r²SCAN molecular dynamics predicts that the recoil ejection of S from the surface of HfO2(-111) (monoclinic phase), bare surface modified by O → S exchange at 0.8 nm⁻² (outermost S atom with 3 S-Hf bonds to the surface, 8.819 eV recoil along the outward surface normal, 1.31 nm² cell, 0 K, single trajectory) has a normal translational energy En of S at time 7.54 fs of 7.79 eV, a normal translational energy En of S at time 15.91 fs of 5.68 eV, a normal translational energy En of S at time 24.18 fs of 3.89 eV, a normal translational energy En of S at time 36.7 fs of 2.23 eV, a normal translational energy En of S at time 52.91 fs of 1.46 eV and a normal translational energy En of S at time 70.91 fs of 1.09 eV.